Computed values

Task: estimate the r2SCAN+D3(BJ) result for a substitutional antimony impurity at the selenium site (site 2 of 3) in Zn6S2Se3Te (#8) (on 1 of 9 sublattice sites).
Answer: substitution energy 2.76 eV

Q: What does rVV10 give for Ti2Sn3Se10 (#12)?
A: The formation energy from the elements is -0.57 eV atom⁻¹.

Q: What does PET-MAD-S 1.6 (machine-learned potential) give for BaScAuS3 (#63)?
A: The average volume per atom is 22.7 Å^3/atom.

Task: estimate the PET-OMat-S (machine-learned potential) result for SrLaCoH6 (#216).
Answer: incompressibility 62 GPa

Task: estimate the EAM (force field) result for the (101) face of PtPd2Al (#140) (d_slab = 11.1 Å) (remark: doubtful).
Answer: specific surface energy 1.57 J m-2

Q: What does r2SCAN give for a (10-10)-oriented film of Hf6AgSb2 (ca. 13 Å thick, in the ordered crystal's own setting, outermost Hf sites occupied by Ti)?
A: The average DOS within approximately ±0.2 eV of the Fermi level is 0.665 states/eV per atom, the spin polarization ratio near the Fermi energy is 4.75 % and the largest local magnetic moment (spin contribution) is 1.415 Bohr magnetons.

Q: What does rev-vdW-DF2 give for a 2D sheet of TaV3Te8 (#166) (1L nanosheet)?
A: The formation energy from the elements is -0.21 eV atom⁻¹.

Q: What does r2SCAN+rVV10 give for Se substituting for C in Cr4AuGaC2 (P-6m2) (1 in 8)?
A: The spin polarization ratio near the Fermi energy is 21.16 %, the net spin magnetisation per cell is 29.36 Bohr magnetons and the largest local magnetic moment (spin contribution) is 2.820 Bohr magnetons.

Q: What does PBEsol give for the (100) face of AgCd2GaO4 (#121) (d_slab = 12.8 Å)?
A: The ionization potential is 6.77 eV.

Q: What does r2SCAN+rVV10 give for the (001) face of Y2ZnSn (#11) (d_slab = 7.9 Å)?
A: The average DOS within approximately ±0.2 eV of the Fermi level is 1.175 states/eV per atom.

Task: estimate the HSE06 result for the (100) face of NaBaAgSnSe4 (#82) (d_slab = 7.4 Å).
Answer: electron affinity (EA) 3.45 eV

Task: estimate the PBEsol result for a neutral Rh vacancy in Zr3IrRh2Zn3 (P31m) (27-atom cell).
Answer: average DOS within approximately ±0.4 eV of the Fermi level 0.741 states/eV per atom

Task: estimate the vdW-DF-cx result for a substitutional cadmium impurity at the aluminum site in lithium aluminium oxide (LiAlO2) (#141) (on 1 of 10 sublattice sites) (remark: doubtful: it includes the strain energy of another functional's geometry).
Answer: substitution energy 7.63 eV

Task: estimate the WC result for Zr3Ti2Ir3 (#193) (remark: doubtful: it includes the strain energy of another functional's geometry).
Answer: formation energy from the elements -0.79 eV atom⁻¹

Q: What does r2SCAN give for Hf2Au2In (#136)?
A: The elastic constant C33 is 237.0 GPa, the elastic constant C44 is 71.99 GPa, the Poisson's ratio from the Hill-averaged bulk and shear moduli is 0.311, the polycrystalline P-wave velocity is 3.985 km/s, the S-wave velocity of the polycrystalline material is 2.088 km/s and the θ_D from the mean sound velocity is 256.7 K.

Q: What does r2SCAN give for the (10-10) face of thorium nitride fluoride (ThNF) (#166) (d_slab = 6.9 Å)?
A: The specific surface energy is 1.54 J m-2.

Task: estimate the PET-OMat-S (machine-learned potential) result for the neutral germanium vacancy (next to 7 Ge, 2 Si, 2 Ti and 3 W) in WTiSiGe3 (#5) (36-atom host supercell, chemical potentials taken from the elemental phases).
Answer: formation energy 0.87 eV

Task: estimate the r2SCAN result for a substitutional silicon impurity at the oxygen site in powellite (calcium molybdenum oxide) (on 1 of 16 sublattice sites).
Answer: substitution energy 7.18 eV

Q: What does PBEsol give for the (100) face of Pb3Sn2SeTe4 (#139) (d_slab = 8.9 Å)?
A: The ionization potential is 4.40 eV.

Task: estimate the PET-MAD-S 1.6 (machine-learned potential) result for Sc5SiSe4 (#87).
Answer: incompressibility 79 GPa

Q: What does HISS give for the (11-20) surface of Hf4InGaN2 (P-6m2) (8.0 Å film)?
A: The vacuum work function is 3.36 eV.

Q: What does HSE06 give for the (110) surface of Ni4CuAl3 (P4/mmm) (6.1 Å film)?
A: The theoretical band gap E_g is 0.00 eV.

Task: estimate the PBEsol+DMFT result for Ag7Mn (#2).
Answer: maximum long-time d-shell magnetic moment in the paramagnetic phase 3.844 Bohr magnetons and largest equal-time local magnetic moment of any d shell 3.911 Bohr magnetons

Task: estimate the PBEsol result for the neutral antimony vacancy in Rb4Au2SbBi (#38) (supercell of 32 atoms) (remark: doubtful: the moment doesn't fit the electron count, so bands are partly filled on this k-mesh).
Answer: net spin magnetisation per cell 0.708 Bohr magnetons and largest local magnetic moment (spin contribution) 0.024 Bohr magnetons

Q: What does BEEF-vdW give for the (010) surface of SrCuMnSe3 (P21/m) (3.9 Å film)?
A: The theoretical band gap E_g is 0.00 eV.

Q: What does HSE06 give for the neutral selenium vacancy in a sheet of AgSeO3 (supercell of 20 atoms)?
A: The average DOS within approximately ±0.4 eV of the Fermi level is 0.071 states/eV per atom.

Task: estimate the PBEsol result for Co3Ga2 (#123).
Answer: unit cell dimension a 2.802 Å, cell length c 14.38 Å, D_calc 9.300 g/cm3, mean nearest-neighbour distance 2.441 Å and minimum distance between any two atoms 2.418 Å

Task: estimate the PBEsol result for a substitutional indium impurity at the gallium site in Ca5PdGa2 (#69) (on 1 of 8 sublattice sites).
Answer: substitution energy 0.23 eV

Task: estimate the PBEsol+SOC result for B20 nickel monosilicide.
Answer: average DOS within approximately ±0.4 eV of the Fermi level 0.348 states/eV per atom

Q: What does r2SCAN+rVV10 give for 4Ha-tantalum(IV) selenide?
A: The average DOS within approximately ±0.4 eV of the Fermi level is 0.625 states/eV per atom.

Q: What does r2SCAN give for neutral antisite bismuth on the molybdenum sublattice in MoBiF6 (#148) (supercell of 32 atoms)?
A: The average outward movement of the atoms coordinating the defect site is 0.140 Å and the maximum host-atom displacement is 0.552 Å.

Task: estimate the PBEsol+DMFT result for the neutral chlorine vacancy in CsInVCl6 (#149) (supercell of 27 atoms) (remark: not the ground state).
Answer: maximum long-time d-shell magnetic moment in the paramagnetic phase 2.943 Bohr magnetons and largest equal-time local magnetic moment of any d shell 3.044 Bohr magnetons